Computed values

We ran PET-OMAD-S (machine-learned potential) on Pb3ZnSe2Te2 (space group Pmm2, orthorhombic) and found that its energy of formation is -0.4 eV/atom. We ran r2SCAN meta-GGA on Pd2AuTl (space group P42/mmc, tetragonal) and found that its energy of formation is -0.2 eV/atom. We ran HSE06 hybrid DFT on Nb6C3N (space group R3) (remark: doubtful: it includes the strain energy of another functional's geometry) and found that its energy of formation is -0.8 eV/atom. We ran SG4 on CSe2 (space group Cmce) (remark: doubtful: it includes the strain energy of another functional's geometry) and found that its energy of formation is 0.8 eV/atom. When TiTa3Si2C6 (space group P3m1, trigonal) is calculated with LAK (remark: doubtful: it includes the strain energy of another functional's geometry), the energy of formation is -0.1 eV/atom. We ran r2SCAN meta-GGA on MgNi2Al (space group P4/mmm, tetragonal) and found that its energy of formation is -0.4 eV/atom. When Fe2PdNi5 (space group Pbam, orthorhombic) is calculated with r2SCAN meta-GGA (remark: doubtful: it includes the strain energy of another functional's geometry), the energy of formation is -0.1 eV/atom. We ran MACE-MPA-0 (machine-learned potential) on MnCu5Sb (space group P4/mmm) and found that its energy of formation is 0.1 eV/atom. When Pt3Ni7 (space group Amm2, orthorhombic) is calculated with DFT (PBEsol), the energy of formation is 0.0 eV/atom. In the lab, Pt0.3Ni0.7 (alloy, Fm-3m) shows a formation enthalpy of -7.811 kJ/mol, or -0.08096 eV/atom (298 K, solid solution, from solid Pt and Ni). We ran r2SCAN meta-GGA on MnCo3Pt2Ni2 (space group P-4m2, tetragonal) and found that its energy of formation is -0.2 eV/atom. We ran r2SCAN meta-GGA on Ti2SiMoC4 (space group C2/m, monoclinic) and found that its energy of formation is -0.3 eV/atom. We ran DFT (PBEsol) on Ti4Mo3 (space group Cm) and found that its energy of formation is -0.1 eV/atom. When VRu3 (space group Pm-3m, cubic) is calculated with MS-PBEl, the energy of formation is -0.1 eV/atom. We ran DFT-LDA on InAl4BP6 (space group Cm, monoclinic) and found that its energy of formation is -0.4 eV/atom. We ran r2SCAN meta-GGA on NbVB6 (space group Cm, monoclinic) and found that its energy of formation is -0.5 eV/atom. When ZrScTi2Ni8Zn4 (space group I4/mmm, tetragonal) is calculated with r2SCAN meta-GGA, the energy of formation is -0.4 eV/atom.